crystal	symmetry	system	theory	remark	result
In-Ga-Zn oxide (amorphous, 1:3:2 metal atomic ratio)	-	O atom (neighbours Ga at 1.90 Å (which has 4 O), Ga at 2.04 Å (5 O), Zn at 2.05 Å (4 O); 2.38 Å from the defect) at an O vacancy (charge +2; the missing O was bonded to 2 In, 1 Ga and 1 Zn; nearest metals In at 2.1 Å, Ga at 2.2 Å, Zn at 2.5 Å, Zn at 3.6 Å and In at 3.6 Å)	HSE06 on r2SCAN geometries	such values missed their lab check; a learned potential made the glass	¹⁷O C_Q -4.14 MHz; asymmetry parameter η of the electric field gradient tensor 0.53
amorphous InGaZnO4 with a low mass density of 5.53 g cm⁻³	-	Ga atom (bonded to 5 O at 1.83 to 1.98 Å), defect-free, quenched sample 5	LAK on r2SCAN geometries	such values missed their lab check; a learned potential made the glass	nuclear quadrupole coupling constant C_Q of ⁷¹Ga -7.0 MHz
water attack on the SiN_x model cluster Si(NHSiH3)2F-NHSiH3 in the aqueous phase with rupture of the Si–N bond	-	3 further explicit waters, in pure water, associative path	LC-ωPBE-D3(BJ)/SMD//B3LYP-D4	this method missed its lab check; ωB97M-V's Si-N barriers are far below those from measured etch rates	maximum Gibbs energy rise from the reactants or any minimum to a later transition state at 25 °C 66.9 kJ/mol; log10 k (Eyring, per bond, k in s⁻¹, 25 °C, pure water) 1.1
polar orthorhombic (Pca21) ZrO2 with Y on 6.25% of the cation sites and compensating vacancies on 1.56% of the O sites	-	(001) film at +2% biaxial strain, one quasi-random Zr30Y2O63 cell, uniform polarization reversal with the polar and spacer layers swapping roles	DFT (PBEsol)	the same calculation in r2SCAN+rVV10 missed its lab check; real films switch at far lower fields	E_c,int from the path's maximum slope, forward direction 22.2 MV/cm; backward-switching intrinsic E_c, from the steepest gradient of the energy–polarization path 25.1 MV/cm
surface reaction CH3CH2OH_ads → CH3CHOH_ads + H_ads on single-crystal Ru(0001)	-	-	optB88-vdW//rev-vdW-DF2	not checked against measurements	surface reaction energy ΔE, each adsorbate in its own cell -0.07 eV
C	Fd-3m	PKA on the C sublattice, bonded to 4 C, 184-atom cell at 0 K, kicked along [0.69 1 -0.38], 54° from pointing at a bonded neighbour, on a line that passes 0.8 Å from the C atom 4.3 Å ahead, one trajectory after a recoil of 46.9 eV	r2SCAN molecular dynamics	-	number of surviving C vacancies 1; residual misplaced atom count (interstitial, shifted or anti-site) 2; number of replacement atoms (excluding antisites) 0.00; final distance of the primary recoil atom from its original lattice site 3.8 Å
Al-substituted anatase TiO2 with 2 Al on the Ti sublattice and 1 vacancy on the O sublattice per 8 f.u.	-	lowest arrangement found, (101) film at 0% biaxial strain, space group P-1, the ideal anatase cell's axes	r2SCAN+rVV10	not checked against measurements; the anatase cell is partly reconstructed; for one orientation of the dopants	cell length a 3.404 Å; b 3.623 Å; lattice constant c 10.292 Å; volume per formula unit 30.91 Å3; maximum deviation of the cell angles from 90° 12.5 °
In-Ga-Zn oxide (amorphous, 1:3:6 metal atomic ratio)	-	Zn atom (bonded to 4 O; 2.59 Å from the defect) at interstitial H (charge +1; as a hydroxyl; nearest metals Ga at 2.4 Å, Zn at 2.4 Å, Zn at 2.6 Å, Ga at 3.2 Å and Zn at 3.4 Å)	DFT (r2SCAN)	not checked against measurements; a learned potential made the glass; without the cell's charged background, about 0.2 eV higher per unit of positive charge; with the core hole its sign may differ	initial-state Zn 1s binding energy relative to the average for zinc in the defect-free film 0.33 eV; ΔE_B(Zn 1s, initial state) with respect to the same site in the defect-free cell 0.20 eV
bare Co(0001) slab	-	surface Co atom (bonded to 9 Co, and to S of the adsorbate; 0.1 Å above the adsorbate-free surface's top heavy atom; one of 3 alike) beside reacted EtSH (split into C2H5S (on Co) and H (on Co)), coverage 1.19 per nm²	r2SCAN ΔSCF on r2SCAN+rVV10 geometries	its lab check passed, but had no case like this; its calibration, in a metal, may not carry over; other products may be lower; about the mean of a spin-split line	binding energy E_b of the cobalt 2p3/2 level with respect to the Fermi energy after calibration to one experimental line 778.32 eV
a-In2O3	-	O atom (bonded to 3 In; 2.82 Å from the defect) at an O vacancy (charge 0; the missing O was bonded to 3 In; nearest metals In at 1.5 Å, In at 2.0 Å, In at 2.3 Å, In at 3.4 Å and In at 3.6 Å)	DFT (r2SCAN)	not checked against measurements; a learned potential made the glass; it may ionize in a larger cell; with the core hole its sign may differ	initial-state O 1s binding energy relative to the average for oxygen in the defect-free film -0.07 eV; ΔE_B(O 1s, initial state) with respect to the same site in the defect-free cell 0.18 eV
amorphous Zn2SiO4	-	reaction Si-O + H2O → Si-OH + H-O of one molecule with one Si-O bond, mean over 3 typical bonds	r2SCAN on r2SCAN+rVV10 geometries	barely checked against measurements; a learned potential made the glass; probably about 0.2 eV too low, to judge by coupled cluster on molecules; the search is unsure in glasses with a metal; at some sites the attacked bond doesn't fully break; includes the molecule's move from another atom, where it may react more easily	E_act with respect to the molecule's most favorable state next to the bond 1.43 eV
Mo3Al	Pm-3n	interstitial Al, in an open site, not as a dumbbell, lowest such form found	RPBE + dilute-defect thermodynamics	not checked against measurements	apparent activation energy of defect formation at 300 °C in the perfectly stoichiometric compound 6.74 eV; apparent defect formation energy at 300 °C, 0.2 at.% excess Al 5.81 eV; apparent defect formation energy at 300 °C, 0.2 at.% excess Mo 7.67 eV
vacuum-separated HfO2 (100) slab containing 2 cation planes and constructed from the non-centrosymmetric orthorhombic structure (space group Pca2_1)	-	polar axis c, with 2 × (O replaced by 2 F) on each face per 25 Å² cell	PBEsol on r2SCAN+rVV10 geometries	not checked against measurements	surface energy per unit area (mean of both faces, relative to the crystal and free HF and H2O at 0 K) -1.01 J m-2; relative energy (references: monoclinic P21/c bulk, free HF and free H2O, 0 K) -740.1 meV per cation; parent-crystal ΔE vs. bulk monoclinic (P21/c) 60.0 meV per cation; magnitude of the vacuum-level offset between the two faces 0.01 eV
surface reaction CF2O_ads → CF2_ads + O_ads on single-crystal Ir(111)	-	-	optB88-vdW//rev-vdW-DF2	the same calculation in rev-vdW-DF2 missed its lab check	reaction barrier measured from the adsorbed reactant 0.77 eV; transition-state energy referenced to the vapor-phase reactant 0.28 eV
In-Ga-Zn oxide (amorphous, 2:1:1 metal atomic ratio)	-	O atom (bonded to 2 In and 1 Ga; 3.45 Å from the defect) at interstitial H (charge -1; as a hydroxyl; nearest metals In at 2.5 Å, In at 2.7 Å, Zn at 2.8 Å, Zn at 2.8 Å and In at 2.9 Å)	LAK on r2SCAN geometries	such values missed their lab check; a learned potential made the glass; the structure isn't a minimum in HSE06; metals trap two of the electrons, and in HSE06 such forms are almost never as stable as charge +1; includes a lasting rearrangement of the glass	¹⁷O C_Q 4.61 MHz
TaC	Fm-3m	slip by 1/6[-1-12] on (111)	DFT (r2SCAN)	-	length of the slip vector, b 1.822 Å
step in which adsorbed NH3 and adsorbed Br react to give adsorbed NH2 and adsorbed HBr on Mo(111)	-	-	RPBE//rev-vdW-DF2	-	activation energy relative to the separately adsorbed reactants 2.05 eV
C2H2 adsorbed on Zn-precovered Rh(111) with 15.9 Zn atoms per nm²	-	1.01 nm² cell	rev-vdW-DF2	this method missed its lab check on clean surfaces	adsorption energy (negative values indicate binding) -0.64 eV; ΔE_ads relative to the clean surface (positive = weaker adsorption) 2.22 eV
O-terminated TiN(111) (1 ML of O on the sites of the next N layer, with H on one third of the O atoms)	-	F atom (in C4HF5, which has no bond to the surface; bonded to C; F-C 1.34 Å) of reacted hexafluorobutadiene (split into C4HF5 (with H from the slab, with no bond to the surface) and HF (with H from the slab, with no bond to the surface)), coverage 1.08 per nm²	PBEsol ΔSCF on r2SCAN+rVV10 geometries	its lab check passed, but had no case like this; an idealized termination; other products may be lower; a charge-transfer final state, so the main line may lie higher	binding energy E_b of the fluorine 1s level with respect to the Fermi energy after calibration to one experimental line 687.23 eV
antipolar orthorhombic (Pbca) ZrO2 doped with 6.25 cat.% Ti	-	stress-free, one quasi-random Zr30Ti2O64 cell	HSE06 on r2SCAN+rVV10 geometries	not checked against measurements	E − E_Pca2_1 -1.5 meV per formula unit
reaction MoCl5* + H* → MoCl4* + HCl* on Si-terminated tetragonal MoSi2(112) precovered with 7.3 H per nm²	-	1.24 nm² cell	harmonic transition-state theory on rev-vdW-DF2	this method missed its lab check on clean surfaces' barriers; the layer rearranges into a higher form than its reference, and a lower one may exist; it may split as it lands; the surface itself rearranges; the barrier may be too low, as DFT didn't follow the whole path; DFT didn't follow the whole path; may be too fast, as any rise to the separated fragments isn't counted	log10 of the forward rate constant in s⁻¹ at 200 °C, per site at unit coverages -7.3; log10 of the forward rate constant in s⁻¹ at 300 °C, per site at unit coverages -3.8; log10 of the forward rate constant in s⁻¹ at 400 °C, per site at unit coverages -1.3
a-Ta2O5 with an OH site density of 4.7 sites/nm²	-	reaction O-H* + MoO2Cl2 → O-MoOCl2(OH)* at a full inhibitor layer of acetic acid (bound by AcOH + OH* → C2H3O2* + H2O; 3.9 per nm²), less one molecule per cell,, 1.27 nm² cell	r2SCAN+rVV10	not checked against measurements; one patch of a glass that a learned potential made; other bonds change too; the slab has a lower form	reaction energy to the adsorbed products, relative to the separated reactants -1.20 eV
polar orthorhombic (Pca21) Hf0.75Zr0.25O2	-	stress-free, one quasi-random Hf24Zr8O64 cell, uniform polarization reversal with oxygen crossing the cation planes, through Pbcm	DFT (PBEsol)	the same calculation in r2SCAN+rVV10 missed its lab check; real films switch at far lower fields	E_c,int from the path's maximum slope, forward direction 16.9 MV/cm; backward-switching intrinsic E_c, from the steepest gradient of the energy–polarization path 17.1 MV/cm
diamond cubic Si	Fd-3m	interstitial Cu, in the lowest form on its migration path	DFT (r2SCAN)	this method missed its lab check	triply degenerate eigenvalue of the elastic dipole tensor (q = +1, E_F = E_v, > 0 for dilatation of the crystal) 3.3 eV